First-principles data

When SiPb [Iba2] is calculated with r2SCAN meta-GGA, the density is 7.155 g cm⁻³, the mean nearest-neighbor separation is 2.525 Å, the lattice parameter a is 7.533 Å, the length of lattice vector b is 7.575 Å, the c lattice constant is 7.655 Å and the mean distance d_avg of the 4 nearest atoms from the Pb site is 2.817 Å. We ran r2SCAN meta-GGA on VAl5 [P6322] and found that its density is 3.444 g cm⁻³, its mean nearest-neighbor separation is 2.720 Å, its lattice parameter a is 4.858 Å, its c lattice constant is 8.767 Å and its mean distance d_avg of the 12 nearest atoms from the V site is 2.760 Å. When Al3GaAs2Sb2 [#5] is calculated with HSE06 hybrid DFT, the density is 4.358 g cm⁻³, the mean nearest-neighbor separation is 2.520 Å, the lattice parameter a is 13.21 Å, the length of lattice vector b is 5.925 Å, the c lattice constant is 5.926 Å and the lattice angle β of the conventional cell is 116.6 deg. We ran r2SCAN meta-GGA on Sc2Ni4BCSi2 [#38] and found that its density is 5.803 g cm⁻³, its mean nearest-neighbor separation is 2.169 Å, its lattice parameter a is 5.081 Å, its length of lattice vector b is 5.078 Å, its c lattice constant is 8.955 Å and its mean distance d_avg of the 4 nearest atoms from the Ni site is 2.193 Å. We ran r2SCAN meta-GGA on Co7Al [#225] (-1.5% uniaxial deformation along [001]) and found that its density is 8.215 g cm⁻³, its mean nearest-neighbor separation is 2.495 Å, its shortest bond length from Al to its first coordination sphere is 2.495 Å, its distance from Al to its farthest first-shell neighbor is 2.523 Å and its average strain perpendicular to the loading direction is 0.705 %. When V5Mo2 [#166] is calculated with r2SCAN meta-GGA, the density is 7.637 g cm⁻³, the mean nearest-neighbor separation is 2.537 Å, the lattice parameter a is 4.313 Å, the c lattice constant is 18.09 Å and the d_avg (V site to first-shell neighbours) is 2.747 Å. We ran DFT (PBEsol) on WS3 (tungsten trisulphide) [#130] and found that its density is 4.820 g cm⁻³, its mean nearest-neighbor separation is 2.196 Å, its lattice parameter a is 5.790 Å, its c lattice constant is 11.51 Å and its d_avg (S site to first-shell neighbours) is 2.263 Å. When PdIn3Zn4 [#123] is calculated with r2SCAN meta-GGA, the density is 7.976 g cm⁻³, the mean nearest-neighbor separation is 2.857 Å, the lattice parameter a is 3.179 Å, the c lattice constant is 14.68 Å and the d_avg (In site to first-shell neighbours) is 3.119 Å. When NaBaAgSnTe3S [#1] is calculated with r2SCAN meta-GGA, the density is 5.038 g cm⁻³, the mean nearest-neighbor separation is 2.715 Å, the lattice parameter a is 6.788 Å, the length of lattice vector b is 6.884 Å, the c lattice constant is 7.216 Å and the average distance d_avg from S to the 3 nearest atoms is 2.572 Å. When Li3ScAs2 [#164] is calculated with DFT (PBEsol), the density is 3.840 g cm⁻³, the mean nearest-neighbor separation is 2.538 Å, the lattice parameter a is 4.103 Å, the c lattice constant is 6.395 Å and the mean distance d_avg of the 6 nearest atoms from the Sc site is 2.816 Å. When InGa2 [#139] is calculated with r2SCAN meta-GGA, the density is 6.793 g cm⁻³, the mean nearest-neighbor separation is 2.951 Å, the lattice parameter a is 3.141 Å, the c lattice constant is 12.60 Å and the mean distance d_avg of the 12 nearest atoms from the Ga site is 3.053 Å. When Sn3C3Pb2 [#160] is calculated with DFT (PBEsol), the density is 7.826 g cm⁻³, the mean nearest-neighbor separation is 2.160 Å, the lattice parameter a is 3.526 Å, the c lattice constant is 47.69 Å and the average distance d_avg from C to the 4 nearest atoms is 2.158 Å. We ran r2SCAN meta-GGA on CaCuAl4Ge2 [#166] and found that its density is 3.847 g cm⁻³, its mean nearest-neighbor separation is 2.570 Å, its lattice parameter a is 4.112 Å, its c lattice constant is 31.55 Å and its mean distance d_avg of the 8 nearest atoms from the Cu site is 2.497 Å. When MgAu4Sn [F-43m] is calculated with r2SCAN meta-GGA, the density is 12.98 g cm⁻³, the mean nearest-neighbor separation is 2.915 Å, the lattice parameter a is 7.809 Å and the average distance d_avg from Au to the 6 nearest atoms is 2.761 Å. When Ca2Mg2SiGe [Pmc21] is calculated with DFT (PBEsol), the density is 2.822 g cm⁻³, the mean nearest-neighbor separation is 2.845 Å, the lattice parameter a is 4.406 Å, the length of lattice vector b is 8.274 Å, the c lattice constant is 7.407 Å and the mean distance d_avg of the 16 nearest atoms from the Ca site is 3.447 Å. When AgCuSi [#216] is calculated with r2SCAN meta-GGA, the density is 6.908 g cm⁻³, the mean nearest-neighbor separation is 2.497 Å, the lattice parameter a is 5.767 Å and the mean distance d_avg of the 4 nearest atoms from the Ag site is 2.497 Å.